First-principles data

With PET-OMat-S (machine-learned potential), we obtain for sulfur on the bromine site in Cs2IBr (#139) (-0.8% biaxial strain in the (001) plane, 1/8 doping) an energy of substitution of 2.74 eV.
With DFT (LDA), we obtain for a (100) slab of Mg3Zn2O5 (#12) (17.1 Å thick film) (remark: doubtful: the gap is so narrow that the bands may be crossed or inverted) a calculated minimum direct energy gap of 0.119 eV.
With MACE-MPA-0 (machine-learned potential), we obtain for SnGe5N8 (#82) a K_0 of 171 GPa.
Calculations on a neutral sulfur monovacancy (next to 5 Bi and 1 Sb) in a sheet of Bi3SbS3Te3 (20-atom simulation cell) with HSE06@PBE (remark: doubtful) yield an EA of 4.31 eV.
Calculations on tetragonal germanium dioxide (ε_biaxial = -2%, strain plane (001)) with HSE06@PBE yield a calculated width of the largest electronic gap close to E_F of 3.657 eV and a calculated gap between the highest occupied and lowest unoccupied levels of 3.657 eV. As measured, unstrained GeO2 (rutile, P42/mnm) has a band gap of 4.68 eV.
With DFT-HSE06, we obtain for a free-standing 2D crystal of Si2CO2 an IP of 8.00 eV.
Calculations on a (11-20) slab of CuPt-ordered InGaSb2 (9.1 Å thick film) with DFT-HSE06 yield an IP of 4.94 eV.
Calculations on a neutral Ag vacancy in AgCuIn2Se4 (I-4) (32-atom cell, from the pure elements) with DFT-PBE yield a formation energy E_f of 0.63 eV.
With optB88-vdW, we obtain for a free-standing 2D crystal of ZrSnS4 (#10) (1-layer) a formation enthalpy of -1.07 eV atom⁻¹.
Calculations on ZrPtSi2 (#31) with DFT (LDA) (remark: doubtful: it includes the strain energy of another functional's geometry) yield a formation enthalpy of -0.78 eV atom⁻¹.
Calculations on a free-standing 2D crystal of Mg2BrCl3 (#12) (layer count 2) with r2SCAN+rVV10 yield a calculated minimum direct energy gap of 6.253 eV.
Calculations on neutral lithium at an interstitial site in Ba3AlAs3 (#64) (28-atom simulation cell) with PBEsol+D3 (remark: doubtful) yield a M_tot per cell of 0.000 μB and a largest on-site spin moment of 0.000 μB.